DFT results

Crystal; Space group; Case; Method; Electron band mass [m_e]
GaSe₂; No. 2; free-standing 2D crystal, 2L; rVV10; 0.30